Simulation summary

[DFT (r2SCAN)] Ba2RhGe (R3m): shear modulus = 5 GPa, Young's modulus E = 14 GPa